Simulation summary

Compound  Case  Method  Remark  eQV_zz/h at the ⁷⁵As nucleus [MHz]  Atomic spin population (Voronoi partitioning) [electrons]
gallium(III) arsenide  Si–H defect pair (Si_Ga–H_i), charge +1, spin 1/2, about C3v symmetry, nucleus: As with 1 H at 1.86 Å and 3 Ga at 2.43 Å, with the most spin  PBEsol on HSE06 geometries  this charge is never the stable one  91.4  0.391